DFT results

AlSc5Mg4 (#123); GGA-PBEsol; electronic DOS in a window of about ±0.4 eV centered on the Fermi energy: 0.972 states/eV per atom
LaAu2ZnAl2 (P-3m1), (11-20) surface, 8.8 Å film; r2SCAN meta-GGA; surface formation energy: 1.09 J m⁻²
AuBa2O4 (#139), (001) slab, film 19.3 angstroms in thickness; r²SCAN+D3(BJ) (remark: doubtful); work function Φ: 3.12 eV
Cu2BiInSe4 (I-42m), Cd substituting for Bi, 1 in 4; GGA-PBEsol; substitution energy E_sub: -0.87 eV
Mo3WSe6Te2 (#187), phosphorus-for-tellurium substitution (P_Te), 1 in every 6 substituted; r²SCAN+D3(BJ); cell parameter a: 3.343 Å; unit cell dimension c: 26.44 Å; doped-site bond distance d_avg, averaged over the 3 nearest neighbours: 2.390 Å; volume change per atom: -1.394 %
V3Ta3SiGe2 (#189); MS2; electronic DOS in a window of about ±0.4 eV centered on the Fermi energy: 0.458 states/eV per atom; spin polarization near the Fermi level: -14.37 %; largest local magnetic moment (spin contribution): 1.287 Bohr magnetons
LaEuI4 (#15), sulfur-for-iodine substitution (S_I) (site 2 of 2), 1 in every 16 substituted; HSE06 hybrid DFT (remark: doubtful: it includes the strain energy of another functional's geometry); substitution energy E_sub: -1.21 eV
Pt2GeSi2 (#11), (010) slab, film 3.6 angstroms in thickness; GGA-PBEsol; work function Φ: 4.78 eV